First-principles data

According to RPA@r2SCAN, molybdenum gallium nitride (MoGaN₂) (P3m1) has a formation enthalpy of -0.13 eV/atom.